DFT results

DFT-r2SCAN gives an O atom (bonded to 4 In; 2.96 Å from the defect) at interstitial H (charge +1; as a hydroxyl; nearest metals In at 2.5 Å, Ga at 2.6 Å, Zn at 2.6 Å, In at 2.6 Å and In at 2.7 Å) in amorphous InGaZnO_x (In/Ga/Zn molar ratio 3/1/1) (remark: such values missed their lab check; a learned potential made the glass) a C_Q (e²qQ/h) of ¹⁷O of 2.60 MHz and a quadrupolar asymmetry of 0.84.

DFT-r2SCAN gives an O atom (bonded to 3 In; 3.10 Å from the defect) at an O vacancy holding one H (charge -1; as H on metal; the missing O was bonded to 1 In and 3 Zn; nearest metals Zn at 2.2 Å, Zn at 2.2 Å, Zn at 2.2 Å, In at 2.3 Å and Zn at 2.7 Å) in amorphous In-Zn oxide (In:Zn = 1:1) (remark: such values missed their lab check; a learned potential made the glass; it may ionize in a larger cell; metals trap two of the electrons, and in HSE06 such forms are almost never as stable as charge +1) a C_Q (e²qQ/h) of ¹⁷O of 2.37 MHz and a quadrupolar asymmetry of 0.06.